Computed values

Compound; Space group; Method; D(E_F) [per eV per atom]
Yb2SnGe2; P4/mbm; DFT (r2SCAN); 0.74
SrLa3Al8; R3m; DFT (r2SCAN); 0.65
La6SnS5; C2/m; r2SCAN+rVV10; 0.43
LaAu2Ga3; C2/m; DFT (r2SCAN); 0.44
Mg4IrPt2; R-3m; DFT (r2SCAN); 0.25
In2GaBi2; Ibam; r2SCAN+rVV10; 0.47
Mo2Pd3; I4/mmm; DFT (r2SCAN); 0.95
PdAg2F; P4/mmm; DFT (r2SCAN); 0.22
SrAlIrO6; P312; DFT (r2SCAN); 0.27
SrAu2Zn; Pnma; DFT (r2SCAN); 0.42
Cr4MnRh15; P4/mmm; DFT (r2SCAN); 1.06
La2NiRh; P21/m; DFT (r2SCAN); 0.60